r2SCAN gives Sr₂PdSn₆ [No. 164] an absorption of a small sphere in water (400 to 700 nm) of 14 μm²/μm³ and an absorption of a small sphere in water (700 to 1350 nm) of 4.7 μm²/μm³.
r2SCAN gives MgAuZn2 [Pmmn] an absorption of a small sphere in water (400 to 700 nm) of 9.7 μm²/μm³ and an absorption of a small sphere in water (700 to 1350 nm) of 3.7 μm²/μm³.
r2SCAN predicts that BaSrAuGa [No. 38] has an absorption of a small sphere in water (400 to 700 nm) of 30 μm²/μm³ and an absorption of a small sphere in water (700 to 1350 nm) of 8.3 μm²/μm³.
r2SCAN predicts that ZrCuGeAs [P4/nmm] has an absorption of a small sphere in water (400 to 700 nm) of 13 μm²/μm³ and an absorption of a small sphere in water (700 to 1350 nm) of 4.5 μm²/μm³.
r2SCAN predicts that CoGa4 [R-3m] has an absorption of a small sphere in water (400 to 700 nm) of 9.6 μm²/μm³ and an absorption of a small sphere in water (700 to 1350 nm) of 3.5 μm²/μm³.
r2SCAN predicts that Mg₁₄AgSn [No. 123] has an absorption of a small sphere in water (400 to 700 nm) of 6.6 μm²/μm³ and an absorption of a small sphere in water (700 to 1350 nm) of 1.4 μm²/μm³.
r2SCAN gives Ca₅Al₂Sn₅ [No. 12] an absorption of a small sphere in water (400 to 700 nm) of 14 μm²/μm³ and an absorption of a small sphere in water (700 to 1350 nm) of 4.7 μm²/μm³.
r2SCAN predicts that Ca3Pd3In [Cmcm] has an absorption of a small sphere in water (400 to 700 nm) of 34 μm²/μm³ and an absorption of a small sphere in water (700 to 1350 nm) of 5.6 μm²/μm³.
r2SCAN gives YAg₃In₂ [No. 12] an absorption of a small sphere in water (400 to 700 nm) of 18 μm²/μm³ and an absorption of a small sphere in water (700 to 1350 nm) of 4.0 μm²/μm³.
r2SCAN predicts that CrMn₅Co₂ [No. 139] has an absorption of a small sphere in water (400 to 700 nm) of 9.8 μm²/μm³ and an absorption of a small sphere in water (700 to 1350 nm) of 3.7 μm²/μm³.
r2SCAN predicts that KIrIn₃ [No. 221] has an absorption of a small sphere in water (400 to 700 nm) of 11 μm²/μm³ and an absorption of a small sphere in water (700 to 1350 nm) of 2.0 μm²/μm³.
r2SCAN predicts that ScTaCoRu [F-43m] has an absorption of a small sphere in water (400 to 700 nm) of 9.0 μm²/μm³ and an absorption of a small sphere in water (700 to 1350 nm) of 5.1 μm²/μm³.
r2SCAN gives Sc₂AuGa [No. 123] an absorption of a small sphere in water (400 to 700 nm) of 16 μm²/μm³ and an absorption of a small sphere in water (700 to 1350 nm) of 7.9 μm²/μm³.
r2SCAN gives Ti₃SiC [No. 62] an absorption of a small sphere in water (400 to 700 nm) of 13 μm²/μm³ and an absorption of a small sphere in water (700 to 1350 nm) of 6.7 μm²/μm³.
r2SCAN predicts that Y₃Mg₃IrCuAu [No. 174] has an absorption of a small sphere in water (400 to 700 nm) of 21 μm²/μm³ and an absorption of a small sphere in water (700 to 1350 nm) of 5.6 μm²/μm³.
r²SCAN+rVV10 gives Y₆AuTe₃Se₂ [No. 12] an absorption of a small sphere in water (400 to 700 nm) of 21 μm²/μm³ and an absorption of a small sphere in water (700 to 1350 nm) of 10 μm²/μm³.
r2SCAN predicts that La₂MnCuN [No. 123] has an absorption of a small sphere in water (400 to 700 nm) of 23 μm²/μm³ and an absorption of a small sphere in water (700 to 1350 nm) of 8.1 μm²/μm³.
r2SCAN predicts that Y₆Zn₂Ga [No. 71] has an absorption of a small sphere in water (400 to 700 nm) of 23 μm²/μm³ and an absorption of a small sphere in water (700 to 1350 nm) of 5.4 μm²/μm³.
r2SCAN predicts that TiPtAuAl [No. 216] has an absorption of a small sphere in water (400 to 700 nm) of 14 μm²/μm³ and an absorption of a small sphere in water (700 to 1350 nm) of 7.0 μm²/μm³.
r2SCAN gives Mg₄Pd₃Zn [No. 123] an absorption of a small sphere in water (400 to 700 nm) of 21 μm²/μm³ and an absorption of a small sphere in water (700 to 1350 nm) of 2.5 μm²/μm³.
r2SCAN predicts that La₂RhIrB₂N₂ [No. 115] has an absorption of a small sphere in water (400 to 700 nm) of 13 μm²/μm³ and an absorption of a small sphere in water (700 to 1350 nm) of 6.6 μm²/μm³.
r2SCAN gives LaMg₉Al₃ [No. 12] an absorption of a small sphere in water (400 to 700 nm) of 10 μm²/μm³ and an absorption of a small sphere in water (700 to 1350 nm) of 2.5 μm²/μm³.
r2SCAN predicts that Ru2HfIn [P4/mmm] has an absorption of a small sphere in water (400 to 700 nm) of 9.0 μm²/μm³ and an absorption of a small sphere in water (700 to 1350 nm) of 7.9 μm²/μm³.
r2SCAN predicts that Mg₆Pd₂Zn [No. 164] has an absorption of a small sphere in water (400 to 700 nm) of 17 μm²/μm³ and an absorption of a small sphere in water (700 to 1350 nm) of 3.6 μm²/μm³.
r2SCAN gives Sc4IrGa3 [P4/mmm] an absorption of a small sphere in water (400 to 700 nm) of 14 μm²/μm³ and an absorption of a small sphere in water (700 to 1350 nm) of 3.5 μm²/μm³.
r2SCAN gives YScCu₂ [No. 123] an absorption of a small sphere in water (400 to 700 nm) of 28 μm²/μm³ and an absorption of a small sphere in water (700 to 1350 nm) of 8.1 μm²/μm³.
r²SCAN+rVV10 gives Ti₅P₂Te₄ [No. 166] an absorption of a small sphere in water (400 to 700 nm) of 16 μm²/μm³ and an absorption of a small sphere in water (700 to 1350 nm) of 5.6 μm²/μm³.
r2SCAN predicts that CoGe [No. 194] has an absorption of a small sphere in water (400 to 700 nm) of 19 μm²/μm³ and an absorption of a small sphere in water (700 to 1350 nm) of 6.1 μm²/μm³.
r2SCAN gives RhIr₂ [No. 123] an absorption of a small sphere in water (400 to 700 nm) of 6.5 μm²/μm³ and an absorption of a small sphere in water (700 to 1350 nm) of 1.8 μm²/μm³.
r2SCAN gives Sc3Sb2Se [Immm] an absorption of a small sphere in water (400 to 700 nm) of 13 μm²/μm³ and an absorption of a small sphere in water (700 to 1350 nm) of 7.7 μm²/μm³.
r2SCAN predicts that Sc₈P₃NS₄ [No. 166] has an absorption of a small sphere in water (400 to 700 nm) of 13 μm²/μm³ and an absorption of a small sphere in water (700 to 1350 nm) of 20 μm²/μm³.
r2SCAN gives In₄Ga₅ [No. 139] an absorption of a small sphere in water (400 to 700 nm) of 2.8 μm²/μm³ and an absorption of a small sphere in water (700 to 1350 nm) of 0.88 μm²/μm³.